DFT results

BLYP run on wurtzite zinc polonide, (0001) biaxial strain, ε∥ = +3%, ε⊥ = 0 finished: E_strained − E_unstrained = 12.72 meV atom⁻¹, average in-plane normal stress (+ tensile, − compressive) = 1.868 GPa
MACE-MPA-0 (machine-learned potential) run on tetragonal LiAgSc2Se4 (I-4, tetragonal) finished: atomic volume = 28 Å³/atom
HSE06 hybrid DFT run on orthorhombic VIrRhCo (Pmmm, orthorhombic) finished: calculated VBM–CBM gap = 0.0 eV
r2SCAN meta-GGA run on rhombohedral LaSn2BiO6 (R-3, rhombohedral), with the lattice vectors of LaSn2TaO6 finished: orientationally averaged effective hole mass (harmonic average) = 1.414 m_e
r2SCAN meta-GGA run on rhombohedral AuCoS2 (R-3m, rhombohedral) finished: calculated VBM–CBM gap = 0.5 eV
DFT-LDA run on Rh2AuGe (Fm-3m) finished: calculated VBM–CBM gap = 0.0 eV
HSE06 hybrid DFT run on cubic ordered Zr0.75Ti0.25S2 (P-43m, cubic) finished: atomic volume = 20 Å³/atom
MACE-MPA-0 (machine-learned potential) run on trigonal BaPb2Te3 (P-3m1, trigonal), (0001) biaxial strain, ε∥ = +1%, ε⊥ = 0 finished: E_strained − E_unstrained = 1.816 meV atom⁻¹, average in-plane normal stress (+ tensile, − compressive) = 0.744 GPa